Calculations on ZrIn3 (100) (space group I4/mmm, no. 139) (8.4 Å thick) with HSE06 yield a WF of 4.16 eV.
With PBEsol, we obtain for Ta4IrCo (101) (space group P4/mcc, no. 124) (5.9 Å thick) a WF of 4.39 eV.
With r2SCAN, we obtain for half-Heusler TiIrAs (110) (space group F-43m, no. 216) (6.2 Å thick) a WF of 4.17 eV.
With HSE06, we obtain for BaMnRhP2 (100) (space group I-4m2, no. 119) (3.9 Å thick) (remark: doubtful) a WF of 4.23 eV.
With r2SCAN, we obtain for MgZrPdZn (110) (space group F-43m, no. 216) (9.2 Å thick) a WF of 3.93 eV.
Calculations on TiRu6Si5 (010) (space group Cmmm, no. 65) (18.7 Å thick) with r2SCAN yield a WF of 4.93 eV.
Calculations on LuZn2 (110) (space group Imma, no. 74) (7.3 Å thick) with HISS yield a WF of 3.44 eV.
Calculations on a slab cut parallel to the (110) plane of Zr2PdAl (approximately 11 Å thick, with In on the outermost Al sites) with TM yield a WF of 3.99 eV.
With PBEsol, we obtain for a slab cut parallel to the (100) plane of PdAg4Sn (film thickness ~9 Å, plane indexed on the ordered lattice, Au replacing the outermost Ag atoms) a WF of 5.00 eV.
Calculations on Ta2Ni3Al (10-10) (space group P63/mmc, no. 194) (4.2 Å thick) with PBEsol yield a WF of 4.24 eV.
With r2SCAN, we obtain for a (010) film of Hf3Ti2In (about 13 Å thick ({110} on the underlying tetragonal axes), with Mn for the outermost Ti) a WF of 3.68 eV.
Calculations on Mg5Bi (10-10) (space group P-62m, no. 189) (19.2 Å thick) with HSE06 yield a WF of 3.43 eV.